| crystal | symmetry | case | method | remark | D(E) averaged from about 0.2 eV below to about 0.2 eV above EF [states/eV per atom] |
|---|---|---|---|---|---|
| Mo4RuAlN2 | P-6m2 | on the lattice of Ti4RuAlN2 | DFT-r2SCAN | - | 0.862 |
| La2Ag | I4/mmm | - | WC | doubtful | 1.358 |
| rhombohedral N2 Ti3 | R-3m, no. 166 | in the unit cell of Hf3N2 | DFT-PBEsol | - | 0.621 |
| tetragonal Pt4 Rh3 Ru1 | P4/mmm, no. 123 | - | AM05 | - | 1.267 |